Calculations on a neutral C interstitial in Ta3Pd (space group Pm-3n) (32-atom cell, Pd-rich) with r2SCAN+SOC (remark: doubtful: it includes the strain energy of another functional's geometry) yield a formation energy E_f of 1.32 eV.
With DFT (r2SCAN), we obtain for Na2CuN (space group P4/mmm) a mean atomic volume of 20.9 Å^3/atom.